{"compound": "the reaction CH3CH* + O* → CH2CH* + OH* on Mo(110)", "method": "rev-vdW-DF2", "remark": "not checked against measurements", "reaction energy for separately adsorbed reactants and products [eV]": 0.44}
{"compound": "cubic zinc telluride", "space_group": "F-43m, no. 216", "system": "coherent twin boundary with (111) as the twin plane, twinned by rotation, not reflection, normal strain −3%, stress held constant and its work counted", "method": "PBEsol on r²SCAN geometries", "remark": "not checked against measurements", "fault energy per unit area [mJ/m²]": 15.5}
{"compound": "amorphous In-Ga-Zn oxide (In:Ga:Zn = 4:1:1)", "system": "O atom (of a hydroxyl; neighbours In at 2.22 Å (which has 6 O), In at 2.28 Å (5 O), In at 2.30 Å (5 O); H at 1.007 Å; 1.01 Å from the defect) at interstitial H (charge +1; as a hydroxyl; nearest metals In at 2.7 Å, Ga at 2.7 Å, In at 2.7 Å, In at 2.8 Å and In at 2.9 Å)", "method": "LAK with a full core hole on r²SCAN geometries", "remark": "such values missed their lab check; a learned potential made the glass", "O K-edge XAS onset shift vs. the same atom in the defect-free structure [eV]": 2.04, "shift in the center of gravity of the O K-edge absorption relative to the same atom without the defect [eV]": 1.04}
{"compound": "CH3CH2CH2CH on the (10-15) surface of ruthenium", "method": "RPBE//rev-vdW-DF2", "remark": "the same calculation in rev-vdW-DF2 missed its lab check", "formation energy w.r.t. CH4(g) + H2(g) [eV]": 3.38}
{"compound": "interstitial hydrogen in amorphous indium gallium zinc oxide (In:Ga:Zn = 1:1:2)", "system": "-1 charge, hydroxyl H on an O linked to Zn at 2.03, 2.17 Å and In at 2.22 Å, next O at 2.15 Å from H", "method": "r²SCAN", "remark": "a learned potential made the glass; this method's wavenumbers just missed their lab check", "harmonic vibrational frequency of the O-H stretch [cm^-1]": 3660, "O–H bond distance [Å]": 0.971, "q_Bader(H) [e]": 0.57}
{"compound": "amorphous GeO2", "system": "reaction Ge-O + HF → Ge-F + H-O of one molecule with one Ge-O bond, at one 1.75 Å bond picked as typical, with the attacked Ge bonded to 4 O, and the leaving O to 2 Ge at an angle of 132° to the bond, at the transition state", "method": "r²SCAN+rVV10", "remark": "a learned potential made the glass; other bonds change too; the attacked bond doesn't fully break", "atoms-in-molecules (AIM) charge on the Ge undergoing attack [e]": 2.49, "Bader charge of the leaving oxygen [e]": -1.29, "Bader charge of the molecule-derived F [e]": -0.77, "QTAIM charge of the transferred H atom [e]": 0.70}
{"compound": "an O vacancy near the interface of amorphous HfO2 on monolayer WSe2", "system": "4.2 Å into the amorphous HfO2 from interface 2, at a site bonded to 3 Hf", "method": "HSE06+D3(BJ)", "remark": "one site in one model; this method missed its lab check", "isotropic hyperfine coupling constant A_iso of the 177Hf nucleus with the most spin density, charge state +1 [MHz]": 204.5}
{"compound": "diamond-cubic Ge", "space_group": "Fd-3m", "system": "vacancy of Ge, at the measured lattice, charge -1, spin 1/2, about Cs symmetry, nucleus: Ge with 4 Ge at 2.46 to 2.53 Å, 5.75 Å from the atom with the most spin", "method": "r²SCAN on HSE06 geometries", "remark": "probably depends on the cell's size; sensitive to the k-mesh; the isotropic part lacks core polarization", "a_iso(⁷³Ge) [MHz]": -16.1, "anisotropic ⁷³Ge hyperfine coupling constant b (A∥ = a + 2b) [MHz]": -1.93}